Calculated properties

AlIn2Hf9 (P4/mmm, No. 123) by AM05 => electronic DOS in a window of about ±0.4 eV centered on the Fermi energy 0.844 states/eV per atom
orthorhombic FeYO3 (Pnma, No. 62) by r2SCAN => electronic DOS in a window of about ±0.4 eV centered on the Fermi energy 0.316 states/eV per atom, spin polarisation of the electronic states near the Fermi level -32.25 %, maximum spin magnetic moment on a single atom 3.887 μ_B
Zn2Pd9V (P4/mmm, No. 123), Va_Zn×, 48-atom cell by r2SCAN => electronic DOS in a window of about ±0.4 eV centered on the Fermi energy 0.880 states/eV per atom
TlAgO2 (R-3m, No. 166), Au_Ag, 25% Au by LDA => electronic DOS in a window of about ±0.4 eV centered on the Fermi energy 0.308 states/eV per atom
PtBaN (P4_2/mmc, No. 131), Pb_Pt, 1 in 8 by AM05 => electronic DOS in a window of about ±0.4 eV centered on the Fermi energy 0.411 states/eV per atom
Cd2ZnPt3Y2 (Cm, No. 8) by PBEsol => electronic DOS in a window of about ±0.4 eV centered on the Fermi energy 0.455 states/eV per atom
Pt3CoSe8 (R-3m, No. 166) by rVV10 => electronic DOS in a window of about ±0.4 eV centered on the Fermi energy 0.439 states/eV per atom
Al3Ga5N6As2 (P3m1, No. 156), Va_N× (site 3 of 6), 48-atom cell by PBEsol => electronic DOS in a window of about ±0.4 eV centered on the Fermi energy 0.187 states/eV per atom